DFT results

r2SCAN+U run on KNaFeAlO4 in P41 finished: largest local moment = 3.71 Bohr magnetons, saturation magnetization = 0.00 T, energy of the lowest non-ferromagnetic order relative to the ferromagnetic state = -175 meV per magnetic atom